HSE12 run on SrZrPI(11-20) surface [R3m, rhombohedral], 8.1 Å thick film (remark: doubtful) finished: ionization energy = 2.36 eV